r2SCAN+rVV10 predicts that monoclinic Sr2P2Se6 (#14) has a mass density of 4.43 g/cm^3, an E_hull (compound itself excluded from the hull) of -154 meV per atom and a crystal binding energy relative to isolated atoms of 3.86 eV/atom.
a photodiode's simulation (drift-diffusion, with HSE06's gap and AMSET on r2SCAN's bands) gives orthorhombic ScSbS3 (#62) (wavelength: 405, thickness: 400, diameter: 20, bias: 0.8, gap: HSE06, bands: semilocal) a bandwidth (BW) as a photodiode of 12.18 GHz, a QE (λ = 405 nm) of 99 %, a bandwidth × quantum efficiency of 12.05 GHz and a photocurrent density at saturation of 4609.4 A/cm².
r²SCAN gives hexagonal CuFeO2 a shear modulus of elasticity of 49 GPa and a Young's modulus of 134 GPa.
r²SCAN gives tetragonal Sc4GeSe3 (#139) a minimum eigenvalue of the electron-phonon resistivity tensor ρe-ph at 300 K of 22.13 μΩ-cm.
r²SCAN gives cubic Pt3Au (#221) a mass density of 20.57 g/cm^3, an E_hull (compound itself excluded from the hull) of 49 meV per atom, a crystal binding energy relative to isolated atoms of 5.07 eV/atom and a Fermi-level density of states of 0.85 per eV per atom.
r²SCAN gives tetragonal TbCoGa5 (#123) a cell volume per atom of 16.9 Å³ per atom.
r²SCAN gives the orthorhombic Mn2Pd5Cu (100) surface (#65) a surface energy per unit area of 1.67 J m⁻².
Boltzmann equation in the hybrid HSE06 gives ErBiO3 (R3c) (temperature: 300) an orientationally averaged κph at T = 300 K from the BTE with HSE06 force constants of 4.58 W/(m·K), a phonon thermal conductivity κph in the direction where it is lowest, from the Boltzmann equation with HSE06 at 300 K of 4.40 W/(m·K), a max-to-min anisotropy ratio of the phonon thermal conductivity at 300 K from HSE06 BTE calculations of 1.06, a phonon ⟨Γ/ω⟩ at 300 K (HSE06, BTE) of 2.88 % and a HSE06 BTE fraction of phonon thermal conductivity arising from intermode tunneling at 300 K of 5.32 %.
Slack's formula on r2SCAN's elastic constants gives cubic CdZn3S4 (#215) a phonon thermal conductivity at T = 300 K (Slack model) of 3.02 W/(m·K).
r2SCAN+U gives Li4Fe(As3O9)2·4H2O (P-1) a formation energy from the elements of -1.48 eV/atom.
DD-RSH-CAM with spin-orbit coupling predicts that monoclinic LaYO2(O2) (#8) has a calculated DD-RSH-CAM direct–fundamental gap difference Eg,dir − Eg of 0.00 eV.
r²SCAN gives In3Se4 (P-3m1) a cell volume per atom of 29.3 Å³ per atom.
r²SCAN predicts that NdAgO2 (R-3m) has a maximum zone-center phonon frequency without the nonanalytic correction of 593 1/cm, a wavenumber of the most intense Raman band in the 120–400 cm⁻¹ region of 360 1/cm, a Raman scattering efficiency of the strongest peak in the 120–400 cm⁻¹ range of 264.2 10⁻⁹ per cm and steradian, an area of the most intense Raman band in the 120–400 cm⁻¹ range as a percentage of the full-spectrum area of 92 % and a total Raman scattering efficiency in the 120–400 cm⁻¹ range (excluding LO modes) of 264.2 10⁻⁹ per cm and steradian.
r2SCAN+rVV10 predicts that the (301) surface of ZrW4O12 (I4/mmm) has a surface energy per unit area of 1.20 J m⁻².
r2SCAN+rVV10 gives the monoclinic SiSeS (100) surface (#14) an ionization energy of 6.33 eV.
ensemble Monte Carlo (on r2SCAN's valleys corrected by HSE06) gives tetragonal AgMg2AlTe4 (#82) (bands: hse06, direction: fastest, kelvin: 300, field: 20, length: 50) an electron v_avg from x = 0 to 50 nm under an applied field of 20 kV/cm of 0.87 10⁷ cm/s and a Monte Carlo electron mobility along the field of 700 cm2/V·s.
HSE06 predicts that cubic MgCd3S4 (#215) has a formation energy from the elements of -0.97 eV/atom.
r2SCAN+rVV10 gives Heusler ScNi2Al a shear modulus of elasticity of 70 GPa and a Young's modulus of 181 GPa.
r²SCAN gives Gd4Ga2O9 (P21/c) a bulk modulus B0 of 117 GPa.
DD-r2SCANH predicts that Sc4C3 (I-43d) has a calculated Eg of 0.85 eV.
r²SCAN gives rhombohedral Pd4Zn (#166) (remark: the magnetic order is undecided) a largest atomic magnetic moment of 0.29 Bohr magnetons, a μ_0M_s of 0.00 T, a magnitude of the spin polarisation of the Fermi-level density of states of 0.00 % and an energy change from FM to the most stable non-FM ordering of 0.0 meV per magnetic atom.
r2SCANh predicts that hexagonal LiTaO2 (#194) has a cell volume per atom of 9.4 Å³ per atom.
linear response in r2SCAN gives Dy2RhGa3 (Cm) an electron-phonon coupling strength from r²SCAN with any correction for spin-orbit interaction of 0.62.
r²SCAN predicts that LaGa2Al2 (I4/mmm) has a net magnetization of 0.00 Bohr magnetons per atom.
r²SCAN gives the Cr2AlC MAX phase (0001) surface (#194) a surface energy per unit area of 2.44 J m⁻².
r²SCAN gives the cubic SrRhP (221) surface (#198) a surface energy per unit area of 1.19 J m⁻².
r2SCAN+rVV10 predicts that monoclinic Hf2Fe7 (#12) has a cell volume per atom of 13.5 Å³ per atom.
HSE06 gives NdBiAl2O6 (R3) (remark: 4f levels left out) a calculated Eg^dir of 4.43 eV.
r²SCAN gives monoclinic BiInO4 (#14) a net magnetization of 0.00 Bohr magnetons per atom.
Boltzmann equation in r2SCAN, with Li's mass set to 23 gives hexagonal Li8TiS6 (#185) (temperature: 300, mass of: Li, mass: 23.0) a relative coherence contribution to the lattice thermal conductivity at 300 K (BTE, r2SCAN, one element's mass changed) of 14.62 %, a four-phonon contribution to the total scattering rate of heat-carrying phonons at 300 K with one element's mass modified (BTE, r2SCAN) of 7.4 %, a mean free path Λ50 at which the normalized cumulative κ_lat reaches 0.5 (r²SCAN BTE, one element's mass modified, T = 300 K) of 30.5 nm, a lattice thermal conductivity along the a axis at 300 K from the Boltzmann transport equation in r2SCAN with the atomic mass of one element changed of 2.34 W/(m·K), a κL along b at 300 K (r2SCAN, phonon BTE, modified mass for one element) of 2.34 W/(m·K) and a κph ∥ c (300 K, phonon BTE, DFT-r2SCAN, modified mass for one element) of 2.34 W/(m·K).
r²SCAN predicts that orthorhombic Sc7Au2Te2 (#44) has a net magnetization of 0.00 Bohr magnetons per atom.
r²SCAN gives rutile MgF2 a formation energy from the elements of -3.83 eV/atom. In the lab, it shows a formation enthalpy of -1102 kJ/mol (sellaite, 298 K).